When a neutral Ga-on-Rh antisite in Mg2RhGa (P63/mmc) (32-atom cell, from the pure elements) is calculated with DFT-PBEsol, the formation enthalpy is 0.6 eV.

We ran optB88-vdW on neutral S on the Se site (site 3 of 7) in HfSn$_{4}$S$_{3}$Se$_{7}$ (P3m1, No. 156) (45-site supercell, all Δμ = 0 relative to the elemental phases) (remark: doubtful: it includes the strain energy of another functional's geometry) and found that its formation enthalpy is -0.4 eV.

When the neutral C interstitial in TiTaCu (P4/nmm, No. 129) (24-site supercell, all Δμ = 0 relative to the elemental phases) is calculated with DFT-PBEsol, the formation enthalpy is -0.8 eV.

We ran r2SCAN+rVV10 on the neutral S self-interstitial in W$_{4}$STe$_{7}$ (Cm, No. 8) (24-site supercell, all Δμ = 0 relative to the elemental phases) and found that its formation enthalpy is 1.4 eV.

We ran DFT (r2SCAN) on neutral Ge on the Sn site (next to 3 C and 1 Ge) in Sn$_{2}$Si$_{6}$C$_{5}$Ge$_{3}$ (Pm, No. 6) (32-site supercell, all Δμ = 0 relative to the elemental phases) and found that its formation enthalpy is -0.4 eV.

When a neutral P vacancy (site 2 of 3) in Sr2AgCu3P4 (P-4m2) (30-atom cell, from the pure elements) is calculated with r2SCAN+SOC (remark: doubtful: it includes the strain energy of another functional's geometry), the formation enthalpy is 0.1 eV.

We ran DFT (r2SCAN) on a neutral Li vacancy defect in tavorite LiFeSO$_{4}$F (32-site supercell, all Δμ = 0 relative to the elemental phases) and found that its formation enthalpy is 2.7 eV.

We ran TM on a neutral C vacancy (site 4 of 6) in HfTi3Si2C6 (P3m1) (48-atom cell, from the pure elements) (remark: doubtful: it includes the strain energy of another functional's geometry) and found that its formation enthalpy is 1.8 eV.